Computed values

Sc2Ge2S5, 2D slab; revPBE; electron affinity (EA): 4.93 eV
hafnium(IV) oxide [P42/nmc], (100) slab, 5.4 Å film; RPBE; electron affinity (EA): 2.07 eV; vs experimental value: HfO2 (phase not stated): electron affinity = 2.7 eV
aluminium orthophosphate [P21], (001) slab, 9.0 Å film; DFT-PBE; electron affinity (EA): 3.99 eV
GeBi2Te4 [R-3m], 2D slab, 2 layers; rev-vdW-DF2; electron affinity (EA): 4.43 eV